GdMoO4Cl [No. 12] was studied in PBE+U, where its volume per atom equals 18.3 Å^3/atom.